Computed values

Mn monomer at an A step (square microfacet) on Ir(111) by r2SCAN+rVV10 -> first-neighbour Ir distance at the step foot 2.59 Å, Bader charge at the step's foot 0.90 e, Hirshfeld local magnetic moment magnitude at the bottom of the step 4.34 μB